First-principles data

* trigonal MgAu2AgAl2 (10-10) (P-3m1, #164), 11.6 Å film: r2SCAN (remark: doubtful) electronic density of states near the Fermi level (within about 0.2 eV) 0.280 states/eV per atom
* tetragonal Sr2PdAg (110) (P4/mmm, #123), 10.6 Å film: PBEsol (remark: doubtful) electronic density of states near the Fermi level (within about 0.2 eV) 0.539 states/eV per atom
* monoclinic Y2IrGe (P21/m, #11): HSE06 electronic density of states near the Fermi level (within about 0.2 eV) 0.612 states/eV per atom
* trigonal Mo2PtC (10-10) (P-3m1, #164), 5.0 Å film: PBEsol (remark: doubtful) electronic density of states near the Fermi level (within about 0.2 eV) 0.793 states/eV per atom